{"compound": "pristine Ge(100) in the p(2×2) buckled-dimer reconstruction after an uptake of 15.6 F atoms nm⁻²", "system": "recoil ejection of F from the surface, outermost F atom with 1 F-Ge bond to the surface, recoil along the outward surface normal, 1.28 nm² cell, 0 K", "method": "HSE06 on r²SCAN geometries", "remark": "the same calculation in r2SCAN missed its lab check on differences between elements' cohesive energies", "frozen-geometry removal energy E_rem of neutral F [eV]": 4.83}
{"compound": "initially bare amorphous InGaZnO4, then with 12.0 HCl per nm² added", "system": "recoil ejection of Ga(OH2) from the surface, whole Ga(OH2) group kicked along the outward surface normal, 4 Ga–O bonds to the surface, group's Ga atom 6.90 Å below the topmost atom, 1.16 nm² cell, 0 K", "method": "r2SCAN", "remark": "not checked against measurements; a learned potential made the glass", "rigid separation energy of neutral Ga(OH2) from the surface (no atoms relaxed) [eV]": 14.37}
{"compound": "Si0.5Ge0.5(100)-(2 × 1) with singly H-capped dimer atoms and 3.3 × 10¹⁴ cm⁻² of added O", "system": "recoil ejection of SiO from the surface, outward kick normal to the surface on all of SiO including shared ligands, 3 Si-Ge and 1 O-Si bonds to the surface, Si 3.54 Å below the highest atom, A = 1.22 nm², T = 0 K", "method": "r2SCAN", "remark": "not checked against measurements", "rigid separation energy of neutral SiO from the surface (no atoms relaxed) [eV]": 7.76}
{"compound": "initially bare Cu(111), then modified (added H: 9.1 per nm²)", "system": "recoil ejection of Cu from the surface, kick along the outward normal to the Cu atom, which has 9 Cu-Cu and 2 Cu-H bonds to the surface and lies 0.93 Å below the highest atom, 0.66 nm² cell at 0 K", "method": "PBEsol on r²SCAN geometries", "remark": "the same calculation in r2SCAN missed its lab check on differences between elements' cohesive energies", "frozen-geometry removal energy E_rem of neutral Cu [eV]": 5.28}
{"compound": "Cl-substituted a-HfO2 that started with 6.7 OH per nm², with 1.7 Cl per nm² replacing OH", "system": "recoil ejection of HfCl from the surface, outward kick normal to the surface on all of HfCl including shared ligands, 6 Hf-O and 1 Cl-Hf bonds to the surface, Hf 3.57 Å below the highest atom, A = 1.19 nm², T = 0 K", "method": "HSE06 on r²SCAN geometries", "remark": "not checked against measurements; a learned potential made the glass", "rigid separation energy of neutral HfCl from the surface (no atoms relaxed) [eV]": 22.05}
{"compound": "monolayer of MoS2 with S replaced by O at 0.7 per nm²", "system": "recoil ejection of Mo from the surface, 0 K, 1.40 nm² cell, Mo kicked outward along the normal, 5 Mo-S and 1 Mo-O bonds to the surface, 1.63 Å below the topmost atom", "method": "PBEsol on r²SCAN geometries", "remark": "not checked against measurements", "frozen-geometry removal energy E_rem of neutral Mo [eV]": 15.27}
{"compound": "initially bare TiN(100), then modified (N replaced by 3 F: 8.4 per nm²)", "system": "recoil ejection of F from the surface, kick along the outward normal to the F atom, which has 1 F-Ti bond to the surface and is outermost, 0.71 nm² cell at 0 K", "method": "RPBE on r²SCAN geometries", "remark": "not checked against measurements", "frozen-geometry removal energy E_rem of neutral F [eV]": 6.18}
{"compound": "monoclinic ZrO2(-111), initially bare, with O replaced by 2 Br at 6.8 per nm²", "system": "recoil ejection of ZrBr3 from the surface, whole ZrBr3 group kicked along the outward surface normal, 3 Zr–Br bonds to the surface, group's Zr atom 2.12 Å below the topmost atom, 1.33 nm² cell, 0 K", "method": "PBEsol on r²SCAN geometries", "remark": "not checked against measurements", "rigid separation energy of neutral ZrBr3 from the surface (no atoms relaxed) [eV]": 4.45}